DFT results

| Formula | System | Functional | Remark | Result |
|---|---|---|---|---|
| gas-phase reaction Ba(iPr-amd)2 + H2O → Ba(OH)(iPr-amd) + HiPr-amd | iPr-amd: N,N'-diisopropylacetamidinato | r²SCAN-D4//PBE0-D3(BJ) | not checked against measurements | ΔH(298 K) of reaction 17.5 kJ/mol |
| zinc blende SiGe | boron at an interstitial site, an ordered alloy, in its lowest form at each charge | r2SCAN | not checked against measurements | lowest of the three principal elastic dipole components, charge -1, Fermi level pinned to the VBM (positive = lattice dilation) -7.1 eV; intermediate principal double-force moment of the defect (elastic dipole, positive = expansive), charge -1, Fermi level at the top of the valence band -5.2 eV; most positive principal value of the elastic dipole tensor for charge state -1, Fermi level pinned at the VBM (positive for an expansive defect) 16.9 eV |
| polar orthorhombic HfO₂ (space group 29) with a cation-site Ce fraction of 18.8% | stress-free, one quasi-random Hf26Ce6O64 cell, single domain, axis 1 the long one and 3 along the polarization as counted from fluorite | PBEsol | not checked against measurements | piezo coefficient d33 -2.4 pm/V; piezo coefficient d31 -1.5 pm/V; piezo coefficient d32 -1.7 pm/V; piezo coefficient d15 -1.1 pm/V; piezo coefficient d24 8.8 pm/V; thin-film piezoelectric coefficient d33,f along c, substrate-clamped -3.51 pm/V |
| fluorinated monoclinic HfO2(-111), with 18.3 F per nm² | surface Hf atom (bonded to 3 O and 4 F, and to O of the adsorbate; 2.1 Å below the adsorbate-free surface's top heavy atom) beside intact adsorbed HCOOH, coverage 0.76 per nm² | HSE06 ΔSCF on r²SCAN+rVV10 geometries | its lab check passed, but had no case like this; the surface is metastable, as it has a lower form; its calibration, in a metal, may not carry over; a bond of the surface opens; less sure for a transition metal in a compound | Hf 4f7/2 core-electron binding energy (CEBE) from the adsorbate-free substrate's vacuum level on a scale anchored to one measured line 25.01 eV |
| LaCl₃(10-10) surface | reaction La(CH3)2* + Cl* → La vacancy + LaCl(CH3)2(g) at a top La atom (originally bonded to 8 Cl), 1.96 nm² cell | r²SCAN+rVV10 | not checked against measurements | ΔE_des of the etch product 4.51 eV |
| charge-compensated Y/Si co-doped polar orthorhombic ZrO₂ (Pca2_1) with Y on 6.25% and Si on 3.12% of cation sites and vacancies on 1.56% of O sites | stress-free, one quasi-random Zr29Y2SiO63 cell, uniform polarization reversal with oxygen crossing the cation planes, through Pbcm | r²SCAN+rVV10 | - | average volume per cation in the transition-state structure 33.25 Å^3; calculated band gap (at the transition state) 3.93 eV |
| 4H-SiC | boron on the carbon site paired with oxygen at an interstitial site, 4H polytype, charge +1, on the C site with 4 Si at 1.89 Å | r2SCAN | - | Q_Si (Bader, single atom at r = 2.0 Å from the defect centre) 2.81 e; Q_Si (Bader, single atom at r = 2.1 Å from the defect centre) 2.82 e; Si Bader charge (mean of 2 atoms, 2.3 Å from defect centre) 2.62 e; C Bader charge (mean of 5 atoms, 3.0 Å from defect centre) -2.72 e; C Bader charge (mean of 2 atoms, 3.1 Å from defect centre) -2.74 e; Q_Si (Bader, single atom at r = 3.3 Å from the defect centre) 2.72 e |
| anatase TiO₂:Gd,F (1 Gd replacing Ti, 1 F replacing O, 8-formula-unit cell) | lowest arrangement found, stress-free, space group Cm, the ideal anatase cell's axes a ≤ b | LDA | the same calculation in PBEsol on the r2SCAN+rVV10 structure missed its lab check | optical relative permittivity parallel to a 5.77; high-frequency relative permittivity ε_∞ in the b direction 6.27; ε_∞ along c 5.70 |
| dissociative attachment of a free electron to BF₂Cl (gas phase, products BFCl⁻ and F) | - | ωB97M-V//ωB97X-D3(BJ) | not checked against measurements | reaction threshold energy from thermochemistry at 0 K 5.81 eV |
| near-interface Si dangling bond with two C and one N back-bonds at nitrided SiO₂ on 4H-SiC(11-20) | 0.7 Å into the 4H-SiC from interface 1 | r2SCAN | one site in one model; the same calculation in HSE06 failed its lab check | effective correlation energy U_eff at charge state 0 1.45 eV |
| (0001) surface of β-Si₃N₄ bearing 6.0 NH₂ and 6.0 NH per square nanometer | band of the bend of NH bonded to two Si (the 2nd highest in wavenumber of 4 such; one mode per cell) at the reacting site after the step N-HfCl3* + NH3 → N-HfCl2(NH2)* + HCl (earlier: HfCl4 binds at N-H and loses Cl as HCl), 1.5 nm² cell | rev-vdW-DF2 | not checked against measurements; the product may have lower forms | surface-normal component of the infrared intensity per cell 2.8 km/mol |
| gaseous TaCl3I | name: trichloroiodotantalum | binary-encounter-Bethe (BEB) theory on Hartree-Fock orbitals with an ωB97M-V threshold | not checked against measurements; Hartree-Fock's electronic state may differ from DFT's | total electron impact ionisation cross-section at 50 eV 17.1 Å²; total electron impact ionisation cross-section at 70 eV 17.6 Å²; total electron impact ionisation cross-section at 100 eV 16.8 Å²; total electron impact ionisation cross-section at 200 eV 12.9 Å²; total electron impact ionisation cross-section at 500 eV 7.36 Å²; total electron impact ionisation cross-section at 1000 eV 4.41 Å² |